First-principles data

Within r²SCAN, Ti2W7Sn in P4/mmm is found to have a net magnetic moment μ of 0.00 Bohr magnetons per atom. Within r²SCAN, TlBaLaSc$_{2}$Se$_{2}$S$_{4}$ in Cmmm is found to have a net magnetic moment μ of 0.00 Bohr magnetons per atom. Within r2SCAN+U, LiCu$_{2}$VO$_{4}$ in I$\bar{4}$2m is found to have a net magnetic moment μ of 0.00 Bohr magnetons per atom. Ti$_{3}$Ru$_{3}$As$_{2}$P in P$\bar{6}$ was studied in r2SCAN+rVV10, where its net magnetic moment μ equals 0.00 Bohr magnetons per atom. In$_{5}$Sn$_{2}$Bi$_{5}$ in C2/m was studied in r2SCAN+rVV10, where its net magnetic moment μ equals 0.00 Bohr magnetons per atom. Within r2SCAN+rVV10, In$_{2}$BiAs$_{2}$ in P$\bar{6}$m2 is found to have a net magnetic moment μ of 0.00 Bohr magnetons per atom. PrMo$_{2}$Si$_{2}$C in P4/mmm was studied in r²SCAN (remark: 4f moments left out), where its net magnetic moment μ equals 0.00 Bohr magnetons per atom. Within r2SCAN+rVV10, LaInBiAs in P2$_{1}$/m is found to have a net magnetic moment μ of 0.00 Bohr magnetons per atom. Within r²SCAN, Pd$_{2}$CuZn$_{2}$Ga in Pmc2$_{1}$ is found to have a net magnetic moment μ of 0.00 Bohr magnetons per atom. TlYS$_{2}$ in P$\bar{3}$m1 was studied in r²SCAN, where its net magnetic moment μ equals 0.00 Bohr magnetons per atom. Within r2SCAN+rVV10, Ta$_{4}$N$_{5}$ in I4/m is found to have a net magnetic moment μ of 0.00 Bohr magnetons per atom. Within HSE06, Mg$_{2}$ZnV$_{2}$O$_{8}$ in P2$_{1}$ is found to have a net magnetic moment μ of 0.00 Bohr magnetons per atom. Within r2SCAN+rVV10, HgTaSe$_{2}$ in P$\bar{6}$m2 (remark: the magnetic order is undecided) is found to have a net magnetic moment μ of 0.19 Bohr magnetons per atom. Within r2SCAN+U, HfVO4 in P21/c (remark: the magnetic order is undecided) is found to have a net magnetic moment μ of 0.17 Bohr magnetons per atom. Within r²SCAN, SiB$_{4}$P$_{3}$ in P$\bar{4}$3m is found to have a net magnetic moment μ of 0.00 Bohr magnetons per atom. Ba3Ir2O9 in R3m was studied in r²SCAN (remark: the magnetic order is undecided), where its net magnetic moment μ equals 0.00 Bohr magnetons per atom. Within r²SCAN, Cr2SiB2 in Cmmm is found to have a net magnetic moment μ of 0.00 Bohr magnetons per atom. Within r²SCAN, Tl2Mg2O5 in P63/mmc is found to have a net magnetic moment μ of 0.00 Bohr magnetons per atom. Within r2SCAN+rVV10, Mg4Te3S in Pmm2 is found to have a net magnetic moment μ of 0.00 Bohr magnetons per atom. Within r2SCAN+rVV10, Te$_{2}$O$_{5}$ (ditellurium pentoxide) in C2/c is found to have a net magnetic moment μ of 0.00 Bohr magnetons per atom. ordered Hf$_{0.5}$Ti$_{0.5}$Nb in F$\bar{4}$3m was studied in PBEsol, where its net magnetic moment μ equals 0.00 Bohr magnetons per atom. Within r²SCAN, Ba3Bi2TeO9 in P-3c1 is found to have a net magnetic moment μ of 0.00 Bohr magnetons per atom. Within r²SCAN, AlGeF$_{5}$ in P2$_{1}$2$_{1}$2$_{1}$ is found to have a net magnetic moment μ of 0.00 Bohr magnetons per atom. Sc$_{2}$Ir$_{2}$GeSi in Pmc2$_{1}$ was studied in r²SCAN, where its net magnetic moment μ equals 0.00 Bohr magnetons per atom.